Q: What does HSE06@PBE give for a sheet of AsI3?
A: The ionization energy is 6.49 eV.